Computed values

Formula; Space group; Theory; Formation energy per atom [eV per atom]
tetragonal TiNb4Mo5; No. 123; GAM; -0.08
rhombohedral Sc2InS; No. 160; N12; -1.10